polar Pca2₁ phase of HfO2 with 12.5 cat.% Y and 6.25 cat.% W, at zero stress, single quasirandom Hf26Y4W2O64 supercell without domain walls, tensor axes: 1 long axis, 3 along P (P = 0 in fluorite) / r²SCAN+rVV10 (remark: not checked against measurements) / piezoelectric tensor component e33: -1.65 C/m² / piezoelectric tensor component e31: -2.03 C/m² / piezoelectric tensor component e32: -1.60 C/m² / piezoelectric tensor component e15: -0.30 C/m² / piezoelectric tensor component e24: 0.59 C/m²
polar orthorhombic (Pca21) Hf0.5Zr0.5O2 with C on 1.56% of the anion sites and compensating vacancies on 1.56% of the O sites, stress-free, one quasi-random Hf16Zr16CO62 cell, single domain, axis 1 the long one and 3 along the polarization as counted from fluorite / DFT (r2SCAN) (remark: not checked against measurements) / piezoelectric tensor component e33: -0.99 C/m² / piezoelectric tensor component e31: -1.62 C/m² / piezoelectric tensor component e32: -1.38 C/m² / piezoelectric tensor component e15: -0.22 C/m² / piezoelectric tensor component e24: 0.78 C/m²
wz-ZnS with a cation-site Ca concentration of 33.3%, σ = 0, monodomain, single SQS configuration, Zn32Ca16S48 / DFT (LDA) (remark: not checked against measurements) / piezoelectric tensor component e33: 0.99 C/m² / piezoelectric tensor component e31: -0.23 C/m² / piezoelectric tensor component e15: -0.25 C/m² / clamped-film piezoelectric coefficient e31,f: -0.63 C/m²
polar orthorhombic (Pca21) HfO2 with Li on 6.25% of the cation sites and compensating vacancies on 4.69% of the O sites, stress-free, one quasi-random Hf30Li2O61 cell, single domain, axis 1 the long one and 3 along the polarization as counted from fluorite / DFT (PBEsol) (remark: not checked against measurements) / piezoelectric tensor component e33: -0.52 C/m² / piezoelectric tensor component e31: 0.78 C/m² / piezoelectric tensor component e32: -1.24 C/m² / piezoelectric tensor component e15: 0.44 C/m² / piezoelectric tensor component e24: 0.97 C/m²
ZrO2:(Al,Cl) in the polar Pca2₁ phase, 6.25% cation-site Al and 3.12% anion-site Cl, at zero stress, single quasirandom Zr30Al2O62Cl2 supercell without domain walls, tensor axes: 1 long axis, 3 along P (P = 0 in fluorite) / DFT (PBEsol) (remark: not checked against measurements) / piezoelectric tensor component e33: -1.94 C/m² / piezoelectric tensor component e31: -2.48 C/m² / piezoelectric tensor component e32: -2.32 C/m² / piezoelectric tensor component e15: -0.42 C/m² / piezoelectric tensor component e24: 0.62 C/m²
polar Pca2₁ phase of HfO2 with 3.12 cat.% Sc and 3.12 cat.% P, at zero stress, single quasirandom Hf30ScPO64 supercell without domain walls, tensor axes: 1 long axis, 3 along P (P = 0 in fluorite) / DFT (r2SCAN) (remark: not checked against measurements) / piezoelectric tensor component e33: -1.19 C/m² / piezoelectric tensor component e31: -2.07 C/m² / piezoelectric tensor component e32: -1.55 C/m² / piezoelectric tensor component e15: -0.30 C/m² / piezoelectric tensor component e24: 0.59 C/m²
polar Pca2₁ phase of ZrO2 with 3.12 cat.% Ga and 3.12 cat.% V, at zero stress, single quasirandom Zr30GaVO64 supercell without domain walls, tensor axes: 1 long axis, 3 along P (P = 0 in fluorite) / DFT (r2SCAN) (remark: not checked against measurements) / piezoelectric tensor component e33: -1.75 C/m² / piezoelectric tensor component e31: -2.65 C/m² / piezoelectric tensor component e32: -2.14 C/m² / piezoelectric tensor component e15: -0.51 C/m² / piezoelectric tensor component e24: 0.82 C/m²
polar orthorhombic (Pca21) Hf0.5Zr0.5O2 with La on 6.25% of the cation sites and Cl on 3.12% of the anion sites, stress-free, one quasi-random Hf15Zr15La2O62Cl2 cell, single domain, axis 1 the long one and 3 along the polarization as counted from fluorite / r²SCAN+rVV10 (remark: not checked against measurements) / piezoelectric tensor component e33: -1.51 C/m² / piezoelectric tensor component e31: -1.59 C/m² / piezoelectric tensor component e32: -1.77 C/m² / piezoelectric tensor component e15: -0.22 C/m² / piezoelectric tensor component e24: 0.62 C/m²